r²SCAN run on tetragonal Pt₄PaLu (I4mm) finished: phonon-limited resistivity at room temperature along the most conductive direction (r2SCAN) = 9.37 μΩ-cm, maximum-to-minimum directional resistivity ratio from the r²SCAN functional = 2.88, r2SCAN electron-phonon resistivity at 77 K in the Ziman approximation = 2.43 μΩ-cm, temperature coefficient of the phonon-limited resistivity at room temperature in r2SCAN = 0.345 % per K, τ_Drude(300 K) = 25.7 fs, ħω_p (r²SCAN) = 3.99 eV
r²SCAN run on orthorhombic Al₄NiY (Cmcm) finished: phonon-limited resistivity at room temperature along the most conductive direction (r2SCAN) = 12.02 μΩ-cm, maximum-to-minimum directional resistivity ratio from the r²SCAN functional = 3.3, Ziman resistivity ρe-ph at T = 77 K = 2.15 μΩ-cm, temperature coefficient of the phonon-limited resistivity at room temperature in r2SCAN = 0.383 % per K, τ_Drude (300 K, r2SCAN) = 14.2 fs, ħω_p (r²SCAN) = 4.40 eV
r²SCAN run on tetragonal BeNi₃H (P4/mmm) finished: phonon-limited resistivity at room temperature along the most conductive direction (r2SCAN) = 4.84 μΩ-cm, maximum-to-minimum directional resistivity ratio from the r²SCAN functional = 2.33, Ziman resistivity ρe-ph at T = 77 K = 0.59 μΩ-cm, temperature coefficient of the phonon-limited resistivity at room temperature in r2SCAN = 0.452 % per K, τ_Drude (300 K, r2SCAN) = 28.9 fs, ħω_p (r²SCAN) = 5.32 eV
r²SCAN run on ThRhPd2 (P4/mmm) finished: phonon-limited resistivity at room temperature along the most conductive direction (r2SCAN) = 10.39 μΩ-cm, maximum-to-minimum directional resistivity ratio from the r²SCAN functional = 1.17, r2SCAN electron-phonon resistivity at 77 K in the Ziman approximation = 2.21 μΩ-cm, temperature coefficient of the phonon-limited resistivity at room temperature in r2SCAN = 0.35 % per K, τ_Drude(300 K) = 18.4 fs, ħω_p (r²SCAN) = 4.81 eV
r²SCAN run on cubic GaZnLi₂ (F4̄3m) finished: phonon-limited resistivity at room temperature along the most conductive direction (r2SCAN) = 7.02 μΩ-cm, maximum-to-minimum directional resistivity ratio from the r²SCAN functional = 1, Ziman resistivity ρe-ph at T = 77 K = 0.97 μΩ-cm, temperature coefficient of the phonon-limited resistivity at room temperature in r2SCAN = 0.38 % per K, τ_Drude (300 K, r2SCAN) = 12.8 fs, ħω_p (r²SCAN) = 7.39 eV
r²SCAN run on antiperovskite AlSc₃N finished: phonon-limited resistivity at room temperature along the most conductive direction (r2SCAN) = 22.65 μΩ-cm, maximum-to-minimum directional resistivity ratio from the r²SCAN functional = 1, r2SCAN electron-phonon resistivity at 77 K in the Ziman approximation = 1.74 μΩ-cm, temperature coefficient of the phonon-limited resistivity at room temperature in r2SCAN = 0.42 % per K, τ_Drude (300 K, r2SCAN) = 22.5 fs, ħω_p (r²SCAN) = 3.10 eV
r²SCAN run on rhombohedral lanthanum monoiodide (R3̄m) finished: phonon-limited resistivity at room temperature along the most conductive direction (r2SCAN) = 27.47 μΩ-cm, maximum-to-minimum directional resistivity ratio from the r²SCAN functional = 8.84, r2SCAN electron-phonon resistivity at 77 K in the Ziman approximation = 8.64 μΩ-cm, temperature coefficient of the phonon-limited resistivity at room temperature in r2SCAN = 0.34 % per K, τ_Drude (300 K, r2SCAN) = 12.5 fs, ħω_p (r²SCAN) = 3.17 eV
r²SCAN run on cubic SnZnMg (F4̄3m) finished: phonon-limited resistivity at room temperature along the most conductive direction (r2SCAN) = 14.80 μΩ-cm, maximum-to-minimum directional resistivity ratio from the r²SCAN functional = 1, r2SCAN electron-phonon resistivity at 77 K in the Ziman approximation = 2.69 μΩ-cm, temperature coefficient of the phonon-limited resistivity at room temperature in r2SCAN = 0.35 % per K, τ_Drude (300 K, r2SCAN) = 17.0 fs, ħω_p (r²SCAN) = 4.41 eV
r²SCAN run on tetragonal InCdMg₂ (P4/mmm) finished: phonon-limited resistivity at room temperature along the most conductive direction (r2SCAN) = 5.65 μΩ-cm, maximum-to-minimum directional resistivity ratio from the r²SCAN functional = 1.02, r2SCAN electron-phonon resistivity at 77 K in the Ziman approximation = 1.13 μΩ-cm, temperature coefficient of the phonon-limited resistivity at room temperature in r2SCAN = 0.349 % per K, τ_Drude (300 K, r2SCAN) = 11.0 fs, ħω_p (r²SCAN) = 8.80 eV
r²SCAN run on La3SnN (Pm-3m) finished: phonon-limited resistivity at room temperature along the most conductive direction (r2SCAN) = 44.21 μΩ-cm
r²SCAN run on cubic PdMgAs (F4̄3m) finished: phonon-limited resistivity at room temperature along the most conductive direction (r2SCAN) = 24.18 μΩ-cm
r²SCAN run on rocksalt ThGe finished: phonon-limited resistivity at room temperature along the most conductive direction (r2SCAN) = 37.26 μΩ-cm, maximum-to-minimum directional resistivity ratio from the r²SCAN functional = 1, r2SCAN electron-phonon resistivity at 77 K in the Ziman approximation = 6.05 μΩ-cm, temperature coefficient of the phonon-limited resistivity at room temperature in r2SCAN = 0.357 % per K, τ_Drude (300 K, r2SCAN) = 55.7 fs, ħω_p (r²SCAN) = 1.54 eV